compound	case	theory	remark	result
2D SnSe (monolayer, SnS prototype)	at -2% strain along the zigzag axis with the other axis held, relaxed from a polar start	r2SCAN+rVV10	not checked against measurements	valence band maximum relative to the vacuum above (at 0.78 of the way from Γ to X) -4.525 eV; E_CBM(0.80 Γ→Y) − E_vac (top side) -3.319 eV
amorphous InGaZnO4	O atom (neighbours Ga at 1.82 Å (which has 4 O), Ga at 1.86 Å (4 O), In at 2.23 Å (6 O); 2.54 Å from the defect) at an O vacancy holding one H (charge +1; as H on metal; the missing O was bonded to 1 In, 1 Ga and 2 Zn; nearest metals Ga at 2.0 Å, Zn at 2.2 Å, Zn at 2.4 Å, In at 3.0 Å and Ga at 3.1 Å)	HSE06 ΔSCF on r2SCAN geometries	not checked against measurements; a learned potential made the glass; without the cell's charged background, about 0.2 eV higher per unit of positive charge	XPS chemical shift ΔEb of the O 1s level relative to its mean in the defect-free film 0.54 eV
third transition state in the aqueous cleavage of the Si-N bond of Si(NH2)2F-NHSiH3 (a cluster model of silicon nitride) by F⁻	2 further explicit waters, etchant at 1 mol/L, associative path; at this point: Si-F forms	B3LYP-D4/C-PCM	-	distance between the central Si and the leaving N 1.759 Å; magnitude of the imaginary wavenumber 144 cm⁻¹; Si···F distance for the bond being formed 2.376 Å; forming bond–leaving group bond angle 171 deg
amorphous SiO2 with 4.1 OH per nm²	MoOCl4 adsorbed on a full inhibitor layer of acetic acid (bound by AcOH + OH* → C2H3O2* + H2O; 3.4 per nm²), 1.45 nm² cell	rev-vdW-DF2//r2SCAN+rVV10	not checked against measurements; one patch of a glass that a learned potential made; the slab has a lower form	adsorption energy of the intact molecule, negative when bound -0.85 eV
aqueous cleavage of the B-O bond of B(OH)2-OSi(OH)3 (a cluster model of borosilicate glass) by F⁻ with NH4⁺	3 further explicit waters, etchant at 1 mol/L, its parts already together, associative path	ωB97M-V/SMD//B3LYP-D4	this method missed its lab check	gas-phase electronic term ΔE‡_gas of the Gibbs energy of activation at 25 °C 31.2 kJ/mol; continuum solvation term of the activation Gibbs energy ΔG‡ at 25 °C 35.2 kJ/mol; zero-point correction to the Gibbs free energy barrier at 25 °C -6.8 kJ/mol; thermal enthalpy term in the activation free energy at 25 °C 0.4 kJ/mol; entropic barrier −TΔS‡ at 25 °C -2.0 kJ/mol
the reaction CH3CH2CH2CH2* → CH3CH2CH2CH* + H* on Mo(110)	-	r2SCAN+rVV10//rev-vdW-DF2	not checked against measurements	energy of reaction with all species adsorbed separately -0.45 eV
Cl on O's site in amorphous Ga2O3	at an O site originally bonded to Ga at 1.83 Å, Ga at 1.91 Å, Ga at 1.92 Å, Fermi level at the conduction band minimum, against ½Cl2 and ½O2	HSE06 (relaxed in HSE06)	a learned potential made the glass; not checked against measurements; one site in one model; the ion has left its site, so it's more like an interstitial near a neutral vacancy	formation energy in charge state -1 3.19 eV
reaction Co(tmeda)Cl2* + SiI3* → Co(tmeda)Cl* + SiClI3* on Si-terminated CoSi2(111)	tmeda: tetramethylethylenediamine	optB88-vdW//rev-vdW-DF2	the same calculation in rev-vdW-DF2 missed its lab check; close to its periodic image, so may depend on the cell's size; the path may rise further; the barrier may be far too high, as the path may not begin at the reactant's lowest pose; only an estimate, as no saddle converged	energy barrier measured from the isolated adsorbed reactants 1.33 eV
amorphous Al2O3 with a surface OH density of 7.2 nm⁻²	surface Al atom (bonded to 5 O, and to O of the adsorbate; 2.0 Å below the adsorbate-free surface's top heavy atom) beside intact adsorbed MeOH, coverage 0.90 per nm²	r2SCAN on r2SCAN+rVV10 geometries	one small patch, and a learned potential made the glass; the surface is metastable, as it has a lower form	Al Bader charge (ground state) 2.52 e; Al Bader charge (core-hole state, incl. hole charge) 2.97 e
gaseous BCl(OtBu)	name: (tert-butoxo)chloroboron	ωB97M-V//ωB97X-D3(BJ)	-	boron 2s content of the orbital vacated by vertical electron removal 32 %; boron 2p content of the orbital vacated by vertical electron removal 30 %; chlorine 3p content of the orbital vacated by vertical electron removal 15 %; oxygen 2p content of the orbital vacated by vertical electron removal 10 %; portion of the vertically ionised orbital falling outside the shells occupied in the free atoms 10 %; root-mean-square orbital radius r_rms of the electron removed by vertical ionization 1.6 Å
Re(0001) with 1.0 F/nm² on the terrace	etch step *ReF3 + *F → ReF4(g) (the Re is an adatom, and takes F from the terrace), 1.05 nm² cell	r2SCAN+rVV10	not checked against measurements	ΔE to the adsorbed final state, prior to desorption 0.51 eV; ΔEr to the lowest-energy adsorbed product found 0.43 eV
the aqueous cleavage of the Si-O bond of SiF2-O in the ring SiF2O(SiH2O)2 (a cluster model of strained SiO2) by H3PO4	3 further explicit waters, etchant at 1 mol/L, associative path	ωB97M-V/C-PCM//B3LYP-D4	this method missed its lab check	largest free energy barrier at 25 °C measured from the reactants or any preceding minimum 51.4 kJ/mol; log10 of the pseudo-first-order Eyring rate constant per bond in s⁻¹ at 25 °C and 1 mol/L etchant 3.8
the gas-phase reaction AuMe3(NCMe) → AuMe3 + MeCN	NCMe: acetonitrile	a collision-limit estimate on r2SCAN-D4//PBE0-D3(BJ)	not checked against measurements	log10 of an upper bound on the high-pressure rate constant in s⁻¹ at 200 °C 7.5; log10 of an upper bound on the high-pressure rate constant in s⁻¹ at 300 °C 9.2; log10 of an upper bound on the high-pressure rate constant in s⁻¹ at 400 °C 10.3
gas-phase EI fragmentation pathway CF3SO3H + e⁻ → [SO2(OH)]⁺ + CF3 + 2e⁻	parent molecule: trifluoromethanesulfonic acid	B2GP-PLYP-D3(BJ)//ωB97X-D3(BJ)	not checked against measurements	thermochemical reaction threshold ΔE(0 K) 12.30 eV
gaseous InBr3(thf)	name: tribromo(tetrahydrofuran)indium	r2SCAN-D4//ωB97X-D3(BJ)	not checked against measurements	IE_v 9.33 eV; adiabatic IP 9.08 eV; vertical electron affinity EA_v 0.44 eV; AEA 1.69 eV; anion vertical electron detachment energy (VEDE) 2.59 eV
one Ag adatom on a bare (010)-oriented NiSi surface (Pnma cell with its shortest axis along b)	including any reaction with the surface	RPBE	the same calculation in r2SCAN+rVV10 missed its lab check; it reacts with the surface, and a lower structure may well be missing; the thin slab distorts; the surface is metastable, as it has a lower form	−E_ads, relative to the free atom (positive for stable adsorption) 2.17 eV